Simulation summary

We ran HLE16 on Te substituting for I in a sheet of Ca2MnI6 (1 in 24) (remark: doubtful) and found that its ionization energy is 7.62 eV.

When the Cu3BiSe4 (110) surface (Pmn21) (10.4 Å thick layer) is calculated with MS-PBEl, the DOS within ~0.2 eV of E_F is 0.671 states/eV per atom.

We ran PBEsol on a (100) film of TiMo2Al2 (about 10 Å thick (on the ordered crystal's own axes), with Ge for the outermost Al) and found that its workfunction is 4.49 eV.

When a 2D sheet of ScInS3 is calculated with HSE12, the ionization energy is 7.32 eV.

We ran CAM-B3LYP on a neutral O interstitial defect in RbFeGaF6 (P312) (supercell size: 27 atoms) and found that its theoretical occupied-unoccupied gap is 2.450 eV, its total magnetization of the cell is 14 Bohr magnetons and its highest spin moment of any atom is 4.279 Bohr magnetons.

We ran r2SCAN+rVV10 on Ti at the Sc position (12-fold site) in Sc3Rh (Pnma) (1 out of 24) and found that its DOS within ~0.4 eV of E_F is 0.898 states/eV per atom.

We ran LDA on a neutral Sr vacancy in SrZn2AlSi (I4mm) (relative to the pure elements, supercell of 25 atoms) (remark: doubtful: it includes the strain energy of another functional's geometry) and found that its ΔE_f is 3.51 eV.

When Ga at the Zn position in BaLaAu2Zn2 (P-3m1) (1 out of 8) is calculated with HSE06, the DOS within ~0.4 eV of E_F is 0.608 states/eV per atom.